Formula & Space group & Method & Remark & Enthalpy of mixing ΔH_mix from the P-1 end members Te2O3F2 and Te2O3Cl2 [meV/atom] \\
\hline
Te4O6ClF3 & P1 & rev-vdW-DF2 & doubtful: the cell and its end members may not have kept one structure & 16.34 \\